formula; case; method; remark; anharmonic frequency (Morse estimate) [cm⁻¹]
β-Si3N4(0001) with NH2 and NH coverages of 6.0 and 6.0 nm⁻²; band of the N-H stretch of hydrogen-bonded NH2 bonded to Hf and Si (one mode per cell) at the reacting site after the step N-H* + HfBr4 → N-HfBr3* + HBr, lateral cell size 1.5 nm²; r²SCAN+rVV10; "such values missed their lab check in r2SCAN+rVV10; the product may have lower forms; rough for a hydrogen-bonded group"; 3048
hydroxylated monoclinic ZrO2(001), with 7.5 bridging OH per nm²; band of the O-H stretch of weakly hydrogen-bonded OH bonded to two Zr (2 modes per cell) at the reacting site after the step O-H* + HfCl4 → O-HfCl3* + HCl, 1.1 nm² cell; r²SCAN+rVV10; "such values missed their lab check in r2SCAN+rVV10; the product may have lower forms; rough for a hydrogen-bonded group"; 3531